First-principles data

Crystal; Case; Method; Remark; Segregation energy from the film's middle (negative if favorable) [eV per Y]
unsupported 6-cation-layer Hf0.5Zr0.5O2 (-111) slab cleaved from the monoclinic P21/c phase; Hf and Zr in alternate planes, bare, doped with 1 Y for Hf and 1 interstitial H per 44 Å² cell, dopants in the second cation layer; r2SCAN on r2SCAN+rVV10 geometries; the same calculation in r2SCAN+rVV10 missed its lab check; 0.019